[CCSD(T)//ωB97X-D3(BJ)] addition reaction WOCl4 + SiH2Cl2 → W(SiH2ClO)Cl5 in the gas phase (remark: not checked against measurements; its basis overbinds saddles with such heavy atoms, so the barrier is probably too low): activation enthalpy at 298 K (from separated reactants, singlet path) = 94.8 kJ/mol
[CCSD(T)//ωB97X-D3(BJ)] gas-phase dissociative electron attachment e⁻ + tBuCOOH → CH3C(CH2)(CH3)C(O)OH⁻ (rearranged) + H, parent molecule: pivalic acid (remark: not checked against measurements): thermochemical threshold energy at 0 K = 1.28 eV
[r2SCAN] B substituting for Si at the coincidence interface of tetragonal MoSi2(110) with β-Si3N4(0001), most stable site, one solute atom per 0.53 nm², matched at 3:1 surface cells, rotated by 29.9°, Si3N4 strained by 3.1% and 2.8% (remark: an idealized interface, with no sites tried inside the Si3N4): shortest B-N distance from the solute = 1.43 Å, Bader charge of the B solute = 0.36 e, Voronoi volume of the B solute = 12.5 Å³
[PBE0-D3(BJ)] gas-phase reaction B(OMe)3 → BH(OMe)2 + HCHO (remark: not checked against measurements): reaction enthalpy at 298 K = 216.1 kJ/mol, reaction entropy at 298 K and 1 bar = 166 J/(mol K)
[RPBE//r2SCAN+rVV10] Si0.5Ge0.5(100) 2×1 with a single Cl bonded to each dimer atom, etch step (*Ge)(*Si)SiCl2 + H(g) → (*Ge)SiHCl2 + *Si• (H• breaking the Si-Si back bond; once the site has reacted with 1 Cl2), 1.22 nm² cell (remark: not checked against measurements; includes the strain of a crowded layer; one random arrangement of the alloy): reaction energy (from the separated reactants to the product, at the best site found) = -1.86 eV
[optB86b-vdW] parallel bilayer of CdI2-type ZnCl2 on H-MoTe2 midway between AbA BcA and AbA CaB stacking, sites lettered from the bottom, anions in capitals, strained to a common lattice (remark: not checked against measurements): electrostatic potential step (vacuum above minus below) = 118.7 mV
[r2SCAN with HSE06 band edges] ferroelectric orthorhombic hafnium oxide, substitutional Mn on the Hf site (Mn(Hf)) (remark: a further charge may be stable; this method missed its lab check): lowest stable charge = -2 e
[rev-vdW-DF2//r2SCAN+rVV10] surface-fluorinated rutile-type SnO2(110) with an areal F density of 9.3 nm⁻², reaction Sn(acac)3* + F* → Sn vacancy + SnF(acac)3(g) at a top Sn atom (originally bonded to 5 O and 1 F), 1.29 nm² cell (remark: not checked against measurements; a state may be metastable; crowded by its periodic images; sensitive to the slab's thickness): desorption energy of the etch product = 2.92 eV
[PBE0-D3(BJ)//ωB97X-D3(BJ)] gas-phase ligand exchange Ir(C2H4)2Cp + AlH3 → IrH(C2H4)2 + AlH2Cp (remark: not checked against measurements; one step's saddle wasn't found in DFT): transition-state enthalpy at 298 K (relative to the separated reactants, singlet path, step 1 of 2) = 24.7 kJ/mol
[scalar-relativistic CCSD(T)] neutral Tc atom interacting with a neutral Pt atom in vacuum, lowest electronic state found, relative to the separate atoms (remark: not checked against measurements): interaction energy (0.4 Å apart) = 7643.4 eV
[transition-state theory on r2SCAN+rVV10] adsorbed Si monomer on graphene (remark: this method missed its lab check on barriers; only a scale, as the barrier is under 3 kT): rate per path of hopping in the easiest direction (25 °C) = 2e+12 s⁻¹, rate per path of hopping in the easiest direction (100 °C) = 2.5e+12 s⁻¹, rate per path of hopping in the easiest direction (250 °C) = 3.1e+12 s⁻¹, rate per path of hopping in the easiest direction (400 °C) = 3.6e+12 s⁻¹
[HSE06 on r2SCAN geometries] amorphous-phase InGaZnO4, O atom (bonded to 1 In, 1 Ga and 2 Zn; 3.89 Å from the defect) at interstitial H (charge -1; as H on metal; nearest metals Ga at 1.6 Å, Zn at 1.8 Å, Zn at 2.9 Å, Zn at 3.2 Å and Zn at 3.3 Å) (remark: such values missed their lab check; a learned potential made the glass; the structure isn't a minimum in HSE06; usually not the lowest form at this charge): quadrupole coupling C_Q of ¹⁷O = -1.73 MHz
[r2SCAN ΔSCF on HSE06 geometries] (001) silicon with HfO2 over an interlayer of SiO2, added F atom (bonded to 1 Si at 1.60 Å; 0.4 Å into the amorphous SiO2 from the Si/SiO2 interface at the channel's upper face) at a Si dangling bond (backed by two Si and one O) with added F (charge 0; 0.2 Å into the Si from the Si/SiO2 interface at the channel's upper face) in a stack (remark: atoms' shifts narrowly missed their lab check; one small model of the interface): core-level F 1s binding energy (from the valence band maximum of Si, calibrated to one measured line) = 685.50 eV
[PBE0-D3(BJ)/SMD//B3LYP-D4] hydrolysis of the In–P bond in the InP cluster model In(OH)2(H2O)-PH2 by H2O in aqueous solution, 4 further explicit waters, in pure water, hydrolysis (remark: this method missed its lab check; includes the metal's uptake of water; the metal may hold too few waters): Gibbs energy of the reactant complex relative to the separated reactants (25 °C) = -9.4 kJ/mol, Gibbs energy of the first transition state relative to the separated reactants (3 H transfers, 25 °C) = 69.4 kJ/mol, Gibbs energy of the intermediate relative to the separated reactants (with the bond whole and no new group other than water on the metal, 25 °C) = 33.7 kJ/mol, Gibbs energy of the product complex relative to the separated reactants (25 °C) = 31.9 kJ/mol
[r2SCAN] ZnO (zinc oxide) (P63mc), wurtzite structure, in shear on (10-10) along [0001], other stresses relaxed (remark: past the first instability in r2SCAN): strain normal to the plane (at 31.5% shear strain) = -6.5 %, strain normal to the plane (at 32.6% shear strain) = -7.0 %, strain normal to the plane (at 35% shear strain) = -8.2 %
[transition-state theory on rev-vdW-DF2//r2SCAN+rVV10] clean TiN(100), reaction [C2H5O]* + MoF6 → F* + [C2H5O]MoF5 at a full inhibitor layer of ethanol (bound by EtOH → C2H5O* + ½ H2; 6.7 per nm²), 1.78 nm² cell, gas at 10 Pa (remark: not checked against measurements; each molecule is taken to wait as the bound ion; from a constrained structure, not a true saddle; other bonds change too; with estimated vibrations): log10 of the reverse rate constant in s⁻¹ (400 °C) = 4.4
[DD-PBE0 on HSE06 geometries] diamond cubic Si (Fd-3m), interstitial H, charge 0, spin 1/2, about D3d symmetry, nucleus: Si with 4 Si at 2.36 Å, 6.68 Å from the atom with the most spin, mean of 6 alike (remark: this charge is never the stable one; probably depends on the cell's size; rough, as it's sensitive to the k-mesh; the isotropic part lacks core polarization): isotropic ²⁹Si hyperfine coupling a = -8.05 MHz, axial ²⁹Si hyperfine coupling b (A∥ = a + 2b) = -0.02 MHz
[transition-state theory with Eckart tunneling on ωB97M-V//ωB97X-D3(BJ)] addition reaction MoOF4 + BCl3 → Mo(BCl2O)ClF4 in the gas phase (remark: not checked against measurements; may be far slower at low pressure): log10 of the rate constant in cm³ molecule⁻¹ s⁻¹ (100 °C, high-pressure limit) = -24.1, log10 of the rate constant in cm³ molecule⁻¹ s⁻¹ (200 °C, high-pressure limit) = -22.1, log10 of the rate constant in cm³ molecule⁻¹ s⁻¹ (300 °C, high-pressure limit) = -20.8, log10 of the rate constant in cm³ molecule⁻¹ s⁻¹ (400 °C, high-pressure limit) = -19.8
[PBEsol] ZrO2 in the monoclinic P21/c phase with cation-site fractions of 12.5% Y and 6.25% Ti and a compensating O-site vacancy fraction of 3.12%, stress-free, one quasi-random Zr26Y4Ti2O62 cell (remark: not checked against measurements): shortest edge of the pseudocubic cell = 5.169 Å, middle edge of the pseudocubic cell = 5.226 Å, longest edge of the pseudocubic cell = 5.290 Å
[r2SCAN] In-substituted polar orthorhombic ZrO2 with In on 6.25% of cation sites and 1.56% of the O sites vacant to compensate it, (111) film at -2% biaxial strain, one quasi-random Zr30In2O63 cell, single domain, axis 1 the long one and 3 along the polarization as counted from fluorite (remark: not checked against measurements): elastic constant C11 = 382 GPa, elastic constant C22 = 391 GPa, elastic constant C33 = 390 GPa, elastic constant C23 = 137 GPa, elastic constant C13 = 126 GPa, elastic constant C12 = 161 GPa
[HSE06] diamond-cubic Ge (Fd-3m), Ni on Ge's site, net spin 2 μB at charge 0 and 1 μB at charge -1 (remark: the spin is unsure; such values missed their lab check): effective phonon energy (charge 0, along the 0/-1 configuration coordinate) = 7 meV, relaxation energy (charge -1, from the geometry of charge 0) = 0.13 eV, Huang Rhys factor (charge -1, from the geometry of charge 0) = 13, effective phonon energy (charge -1, along the 0/-1 configuration coordinate) = 11 meV
[B2GP-PLYP-D3(BJ)//ωB97X-D3(BJ)] gas-phase dissociative ionization e⁻ + SnMe3(acac) → SnMe2(acac)⁺ + CH3 + 2 e⁻, acac: acetylacetonato (remark: not checked against measurements): thermochemical threshold energy at 0 K = 7.63 eV
[B2GP-PLYP-D3(BJ)//ωB97X-D3(BJ)] dissociative electron capture by gaseous AgCl(PH3) to form atomic chlorine and Ag(PH3)⁻ (a loose cluster of fragments) (remark: not checked against measurements): thermochemical threshold energy at 0 K = 3.20 eV
[ωB97M-V/SMD//B3LYP-D4 with no outer waters] reaction [Ga(H2O)6]³⁺ + H2P2O7²⁻ ⇌ [Ga(H2P2O7)(H2O)4]⁺ + 2 H2O in aqueous solution, ligand, in any protonation state: pyrophosphate (remark: this method missed its lab check; the method's mean absolute error on like measurements is 8.1 log units): log10 of the binding constant at 25 °C = 20.6, standard Gibbs energy of reaction at 25 °C = -117.7 kJ/mol